Calculated properties

GeSi2N4 (space group #74), +1.6% biaxial strain in the (001) plane / SevenNet-0 (machine-learned potential) / lowest zone-centre optic mode frequency (negative when imaginary): 149.7 cm^-1
LiYHfZrO6 (space group #82) / SevenNet-l3i5 (machine-learned potential) / lowest zone-centre optic mode frequency (negative when imaginary): -245.7 cm^-1